Calculated properties

crystal	symmetry	case	theory	remark	result
AlF adsorbed on Rh(111)	-	-	r2SCAN+rVV10//rev-vdW-DF2	the same calculation in rev-vdW-DF2 missed its lab check; the slab's lower magnetic state isn't used	adsorption energy (negative if bound) -3.70 eV; formation energy (against Al(s), HF(g) and H2(g)) -3.24 eV
amorphous mixed oxide of indium, gallium and zinc in the atomic proportions 1:3:2	-	O atom (bonded to 1 Ga and 2 Zn; 2.52 Å from the defect) at interstitial H (charge -1; as H on metal; nearest metals Zn at 1.6 Å, Ga at 1.8 Å, Zn at 2.8 Å, Zn at 2.9 Å and Ga at 2.9 Å)	r2SCAN meta-GGA	such values missed their lab check; a learned potential made the glass; usually not the lowest form at this charge	quadrupole coupling C_Q of ¹⁷O 4.35 MHz; field-gradient asymmetry η 0.52
carbon incorporated interstitially at the coincidence phase boundary between (001)-oriented TiSi₂ in the C54 structure and Ti-terminated, (111)-oriented TiN	-	one solute atom per 1.38 nm², matched at 7:19 surface cells, rotated by 4.2°, TiN strained by -3.1% and -3.6%, with a the shortest axis and c the longest	RPBE	the same calculation in r2SCAN missed its lab check; an idealized interface, with no sites tried inside the TiN; the host has moments that may be an artifact; the interface was relaxed in a higher electronic state; the conductor would break within itself first	Rice-Wang change in the work of separation per solute atom (negative if embrittling) (solute on the TiN fracture surface) 0.30 eV
ZrO₂:Sr (Pca2₁, 3.12% cation-site substitution, 1.56% of O sites vacant for charge balance)	-	(111) film at +3% biaxial strain, one quasi-random Zr31SrO63 cell	r2SCAN+rVV10	not checked against measurements	mean static permittivity (at fixed strain) 33.4; static permittivity normal to the film (at fixed strain) 35.9; mean optical permittivity 4.97; static permittivity along the long axis a (at fixed strain) 23.7; static permittivity along b (at fixed strain) 33.1; static permittivity along the polar axis c (at fixed strain) 43.4
amorphous SiO2 with 4.1 OH per nm²	-	tetrakis(dimethylamido)hafnium adsorbed on a full inhibitor layer of butyl(dimethylamino)dimethylsilane (bound by SiMe2(nBu)(NMe2) + H* → SiC6H15* + C2H7N; 2.1 per nm²), less one molecule per cell,, 1.45 nm² cell, gas at 10 Pa	transition-state theory on rev-vdW-DF2//r2SCAN+rVV10	not checked against measurements; one patch of a glass that a learned potential made; the slab has a lower form; with estimated vibrations	log10 of the equilibrium fractional coverage by the intact molecule, ignoring reactions (250 °C) -6.3
N on O's site in amorphous InGaZnO4 of low density (4.75 g/cm³)	-	charge 0, with N bonded to Ga at 1.90 Å, Ga at 1.93 Å, In at 2.23 Å	r2SCAN meta-GGA	a learned potential made the glass	Bader charge of that N -1.18 e
hydroxylated hexagonal La2O3(0001), with 10.0 OH per nm²	-	-	r2SCAN+rVV10	one of several forms of this termination; the surface is metastable, as it has a lower form; a thin slab's edges, which may be those of its other face	valence band maximum relative to the vacuum level -4.59 eV
Mo	Im-3m	free-standing 1.1 nm thick (100) film, 7 atomic layers, with 10.1 F atoms/nm² adsorbed in an ordered layer on the top face	PBEsol on rescaled r2SCAN geometries	-	density of states at the Fermi level (per atom of the conductor) 0.819 states/(eV atom)